First-principles data

Crystal & Case & Method & Remark & Result \\
\hline
HfSiO$_{4}$ in non-crystalline form & reaction Hf-O + H2S → Hf-SH + H-O of one molecule with one Hf-O bond, at one 2 Å bond picked for a low transition state, with the attacked Hf bonded to 6 O, and the leaving O to 1 Si and 1 Hf at an angle of 164° to the bond, before the molecule comes & r2SCAN+rVV10 & a learned potential made the glass & q$_{Bader}$(attacked Hf) 2.65 e; Bader charge of the leaving oxygen -1.49 e \\
Hf$_{2}$Si$_{2}$O$_{5}$N$_{2}$ in non-crystalline form & reaction Hf-O + HBr → Hf-Br + H-O of one molecule with one Hf-O bond, at one 2.02 Å bond picked for a low transition state, with the attacked Hf bonded to 3 O and 2 N, and the leaving O to 1 Si and 1 Hf at an angle of 104° to the bond, at the transition state & r2SCAN+rVV10 & a learned potential made the glass; the attacked bond doesn't fully break & q$_{Bader}$(attacked Hf) 2.53 e; Bader charge of the leaving oxygen -1.50 e; QTAIM charge of the molecule's Br atom -0.23 e; partial charge (Bader) on the transferred H 0.27 e \\
HfAl$_{2}$O$_{5}$ in non-crystalline form & reaction Hf-O + NH3 → Hf-NH2 + H-O of one molecule with one Hf-O bond, at one 1.95 Å bond picked for a low transition state, with the attacked Hf bonded to 6 O, and the leaving O to 1 Al and 1 Hf at an angle of 161° to the bond, at the transition state & r2SCAN+rVV10 & a learned potential made the glass; other bonds change too; the attacked bond doesn't fully break & q$_{Bader}$(attacked Hf) 2.60 e; Bader charge of the leaving oxygen -1.42 e; QTAIM charge of the molecule's N atom -1.58 e; partial charge (Bader) on the transferred H 0.56 e \\